Calculated properties

| compound | space group | method | result |
|---|---|---|---|
| C10H10Cl2N2O4 | P2_1/c, no. 14 | r2SCAN+rVV10 | shortest H–O distance 1.00 angstrom; shortest H–N distance 1.02 angstrom; shortest C–H distance 1.08 angstrom; shortest C–O distance 1.24 angstrom; dNN(C–C) 1.39 angstrom; shortest C–Cl distance 1.73 angstrom |
| Sc6Co5Ni | Cmmm | r2SCAN | shortest Sc–Co distance 2.70 angstrom; shortest Sc–Ni distance 2.74 angstrom |
| Sc6GeTe3S2 | C2/m | r2SCAN | shortest Sc–S distance 2.64 angstrom; shortest Sc–Ge distance 2.66 angstrom; shortest Sc–Te distance 2.97 angstrom |
| Rb3UNp3S8 | R-3m, no. 166 | r2SCAN+rVV10 | shortest U–S distance 2.74 angstrom; shortest Np–S distance 2.81 angstrom; shortest Rb–S distance 3.34 angstrom |
| Ca8Au2Al | C2/m, no. 12 | r2SCAN | shortest Ca–Au distance 3.04 angstrom; shortest Ca–Al distance 3.28 angstrom |
| C2H5N9Te | P2_1/c, no. 14 | r2SCAN+rVV10 | shortest C–H distance 1.09 angstrom; dNN(N–N) 1.13 angstrom; shortest N–Te distance 2.09 angstrom |
| C3H6KNO5 | P21/c | r2SCAN+rVV10 | shortest O–H distance 0.98 angstrom; shortest N–H distance 1.02 angstrom; shortest C–H distance 1.09 angstrom; shortest C–O distance 1.24 angstrom; shortest K–O distance 2.69 angstrom |
| Sc3AuSi3 | Pnma, no. 62 | r2SCAN | dNN(Si–Si) 2.34 angstrom; shortest Au–Si distance 2.46 angstrom; shortest Sc–Si distance 2.76 angstrom |
| YV2Ir2 | I4/mmm, no. 139 | r2SCAN | shortest V–Ir distance 2.44 angstrom; shortest Y–Ir distance 3.24 angstrom |
| Ca8NiAu2 | C2/m, no. 12 | r2SCAN | shortest Ca–Ni distance 2.74 angstrom; shortest Ca–Au distance 3.01 angstrom |
| Y2PdCuAl4 | Amm2, no. 38 | r2SCAN | shortest Cu–Al distance 2.52 angstrom; shortest Pd–Al distance 2.56 angstrom; shortest Y–Cu distance 2.87 angstrom; shortest Y–Pd distance 2.87 angstrom |
| ThCu2Sn2 | P4/nmm | r2SCAN | shortest Cu–Sn distance 2.49 angstrom; shortest Th–Sn distance 3.35 angstrom |
| In2Sn2Te5 | C2/m, no. 12 | r2SCAN+rVV10 | shortest In–Te distance 2.74 angstrom; shortest Sn–Te distance 2.99 angstrom |
| (NH4)2Mn(H2P2O7)2·2H2O | P-1, no. 2 | r2SCAN+U+rVV10 | shortest H–O distance 0.98 angstrom; shortest N–H distance 1.03 angstrom; shortest P–O distance 1.50 angstrom; shortest Mn–O distance 2.15 angstrom |
| La2CF2 | P-3m1, no. 164 | r2SCAN | shortest La–F distance 2.55 angstrom; shortest La–C distance 2.72 angstrom |
| MnNb2Se4 | C2/m | r2SCAN | shortest Nb–Se distance 2.57 angstrom; shortest Mn–Se distance 2.61 angstrom |
| K2SiS3 | P-1 | r2SCAN+rVV10 | shortest Si–S distance 2.07 angstrom; shortest K–S distance 3.14 angstrom |
| TlIn2PaBr8 | P2/m, no. 10 | r2SCAN+rVV10 | shortest Pa–Br distance 2.69 angstrom; shortest In–Br distance 2.93 angstrom; shortest Tl–Br distance 3.23 angstrom |
| ordered LaZn2Ga1.5Al0.5 | P-4m2, no. 115 | r2SCAN | shortest Zn–Ga distance 2.48 angstrom; shortest Zn–Al distance 2.58 angstrom; shortest La–Ga distance 3.26 angstrom |
| C10H17Cl3CuN4O | P-1, no. 2 | r2SCAN+rVV10 | shortest H–O distance 0.97 angstrom; shortest N–H distance 1.02 angstrom; shortest H–C distance 1.09 angstrom; shortest N–C distance 1.33 angstrom; dNN(C–C) 1.39 angstrom; shortest N–Cu distance 1.96 angstrom |
| BaGeN2 | I-42d, no. 122 | r2SCAN | shortest Ge–N distance 1.88 angstrom; shortest Ba–N distance 2.77 angstrom |
| NaLaTeS | R-3m, no. 166 | r2SCAN+rVV10 | shortest La–S distance 2.86 angstrom; shortest Na–Te distance 3.00 angstrom |
| AgCuBr4 | C2/c, no. 15 | r2SCAN+rVV10 | shortest Cu–Br distance 2.40 angstrom; shortest Ag–Br distance 2.57 angstrom |
| CaAu4In | Cmmm, no. 65 | r2SCAN | dNN(Au–Au) 2.93 angstrom; shortest Au–In distance 2.93 angstrom; shortest Ca–Au distance 2.98 angstrom |
| Ag2ZnZr2F14 | C2/m, no. 12 | r2SCAN | shortest Zr–F distance 2.00 angstrom; shortest Zn–F distance 2.01 angstrom; shortest Ag–F distance 2.02 angstrom |
| Nd2B5 | C2/c, no. 15 | r2SCAN | dNN(B–B) 1.61 angstrom; shortest Nd–B distance 2.69 angstrom |
| SrLaIr2Ga2 | P-3m1 | r2SCAN | shortest Ir–Ga distance 2.48 angstrom; shortest La–Ir distance 3.16 angstrom; shortest Sr–Ga distance 3.32 angstrom |
| ScMgZr4 | P2_1/m, no. 11 | r2SCAN | dNN(Zr–Zr) 3.04 angstrom; shortest Sc–Mg distance 3.17 angstrom; shortest Sc–Zr distance 3.17 angstrom |
| RbLi2ScCl6 | R-3, no. 148 | r2SCAN+rVV10 | shortest Sc–Cl distance 2.49 angstrom; shortest Li–Cl distance 2.51 angstrom; shortest Rb–Cl distance 3.26 angstrom |
| Cr3Ga | Fm-3m, no. 225 | r2SCAN | dNN(Cr–Cr) 2.60 angstrom; shortest Cr–Ga distance 2.60 angstrom |
| Mg3RhBi | Pmma, no. 51 | r2SCAN | shortest Mg–Rh distance 2.67 angstrom; dNN(Bi–Bi) 3.13 angstrom |
| Zr5As2Te4 | R-3m, no. 166 | r2SCAN+rVV10 | shortest Zr–As distance 2.67 angstrom; shortest Zr–Te distance 2.90 angstrom |